DFT results

With DFT-r2SCAN, we obtain for BaBe2Si2O7 [Pmn21] (at 600 K) a median free path (heat carriers) of 3.9 nm, a median speed (heat carriers) of 2.7 km/s and a median lifetime (heat carriers) of 2.1 ps.